Calculated properties

methylated amorphous SiO2 with 2.8 Si-CH3/nm² and 1.4 OH/nm² (model of SiOCH), N,N-dimethylaniline adsorbed, in-plane cell area 1.45 nm², pressure of the gas 10 Pa by transition-state theory on rev-vdW-DF2//r2SCAN+rVV10 (remark: not checked against measurements; one patch of a glass that a learned potential made; the slab may have a lower form) => log10 of the fractional coverage of physisorbed or chemisorbed intact molecules in equilibrium with the gas at 250 °C, not counting reactions -6.9